First-principles data

[DFT-HSE06] Ba2AgLiTe2F2 (P-4m2): heat of formation = -2.34 eV atom⁻¹
[MACE-MPA-0 (machine-learned potential)] K2NiCoH6 (P-3m1, No. 164): wavenumber of the lowest-lying optical phonon at the Brillouin zone centre (negative if imaginary) = 84.49 cm-1
[DFT (LDA)] BaMgAgGa (R3m), +3.6% uniaxial strain along [0001]: DOS near EF (about ±0.2 eV) = 0.649 states/eV per atom, mean Fermi velocity ⟨vF⟩ = 3.732 10⁵ m/s
[rMS-RPBEl] Sc2S2Se (R-3m, No. 166): hole effective mass mh* harmonically averaged over directions = 0.959 mₑ
[DFT-r2SCAN] HfClI3 (P63mc, No. 186) (remark: doubtful: it includes the strain energy of another functional's geometry): heat of formation = -1.40 eV atom⁻¹
[DFT-PBEsol] Ti4Nb4W4CoCu3 (P-43m, No. 215): calculated energy band gap = 0.00 eV
[DFT-HSE06] RbKAuAs (P21/m, No. 11): D_calc = 5.168 g/cm^3, average nearest-neighbor distance = 2.986 Å, a-axis lattice constant = 6.301 Å, b = 6.428 Å, lattice parameter c = 6.567 Å, conventional unit cell angle β = 106.7 °
[MGGAC] Pt4NiHg (P4/mmm): calculated energy band gap = 0.00 eV